First-principles data

Within r2SCAN, the strontium tin phosphide Sr5Sn2P6 (Pbam, #55) is found to have a theoretical density of 4.06 g/cc, a formation energy with respect to competing phases of 0 meV atom⁻¹ and a cohesion energy of 3.79 eV atom⁻¹.
chalcopyrite CuInTe2 was studied in r2SCAN+rVV10, where its theoretical density equals 6.03 g/cc, its formation energy with respect to competing phases equals -29 meV atom⁻¹ and its cohesion energy equals 3.26 eV atom⁻¹. Measurements on it find a density of 6.1 g/cm³ (chalcopyrite) and a cohesive energy of 2.78 eV per atom (heat of atomization).
Within r2SCAN, Cr (Pm-3n, #223) is found to have a theoretical density of 7.54 g/cc, a formation energy with respect to competing phases of 355 meV atom⁻¹, a cohesion energy of 3.13 eV atom⁻¹ and a DOS at the Fermi level of 0.46 per eV per atom. In experiments on it, the density is 7.152 g/cm³ (Cr3Si type). In experiments on Cr (Im-3m), the cohesive energy is 4.1 eV per atom (sublimation energy).
Within r2SCAN, La12Y11ScO24(O2)12 (Cm) is found to have a theoretical density of 5.68 g/cc, a formation energy with respect to competing phases of 42 meV atom⁻¹ and a cohesion energy of 6.38 eV atom⁻¹.
Sm4PdCu3 intermetallic (Pmm2, #25) was studied in r2SCAN, where its theoretical density equals 8.15 g/cc, its formation energy with respect to competing phases equals 8 meV atom⁻¹ and its DOS at the Fermi level equals 0.68 per eV per atom.
Li5GeAs3 (C2/c) was studied in r2SCAN, where its theoretical density equals 3.35 g/cc, its formation energy with respect to competing phases equals 39 meV atom⁻¹, its cohesion energy equals 2.87 eV atom⁻¹ and its DOS at the Fermi level equals 0.18 per eV per atom. In experiments on Li5GeAs3 (Fm-3m), the density is 3.27 g/cm³ (x-ray density).
Within r2SCAN+rVV10, ZrCd7Zn8Sn16Sb32 (P-4, #81) is found to have a theoretical density of 5.69 g/cc, a formation energy with respect to competing phases of 46 meV atom⁻¹, a cohesion energy of 2.76 eV atom⁻¹ and a DOS at the Fermi level of 0.03 per eV per atom.
AgPt5Se8 (F-43m) was studied in r2SCAN, where its theoretical density equals 9.46 g/cc, its formation energy with respect to competing phases equals 85 meV atom⁻¹, its cohesion energy equals 4.01 eV atom⁻¹ and its DOS at the Fermi level equals 0.38 per eV per atom.
the titanium oxide Ti8O13 (R-3, #148) was studied in r2SCAN, where its theoretical density equals 4.08 g/cc, its formation energy with respect to competing phases equals 29 meV atom⁻¹ and its cohesion energy equals 6.73 eV atom⁻¹.
Within r2SCAN+D4, the yttrium telluride YTe3 (Cmcm, #63) is found to have a theoretical density of 6.49 g/cc, a formation energy with respect to competing phases of -16 meV atom⁻¹ and a DOS at the Fermi level of 0.20 per eV per atom.
Within r2SCAN, BaZrO3 (I4/mcm) is found to have a theoretical density of 6.18 g/cc, a formation energy with respect to competing phases of -52 meV atom⁻¹ and a cohesion energy of 6.85 eV atom⁻¹. Experimentally, BaZrO3 (perovskite type, Pm-3m) has a density of 6.232 g/cm³ (X-ray cell volume).
Within r2SCAN+U, the lithium iron fluoride LiFe2F6 (P42nm, #102) is found to have a theoretical density of 3.82 g/cc and a formation energy with respect to competing phases of -6 meV atom⁻¹.